Computed values

DFT (r2SCAN) predicts that As_Si in β-silicon nitride (charge -3, As relaxed off the site, like an interstitial beside a vacancy) has a distance of the arsenic atom from its nominal lattice position of 1.90 angstrom.